| Compound | Symmetry | Method | Total magnetic moment per atom [μ_B/atom] |
|---|---|---|---|
| SnTiF₆ | No. 2 | r2SCAN+rVV10 | 0.0 |